tetragonal Ta3Nb4 (110) (I4/mmm), 4.6 Å film by DFT-r2SCAN -> γ_surf 2.4 J/m2
tetragonal La2ZnIn (110) (P4/mmm), 8.0 Å film by vdW-DF2 (remark: doubtful: it includes the strain energy of another functional's geometry) -> γ_surf 0.7 J/m2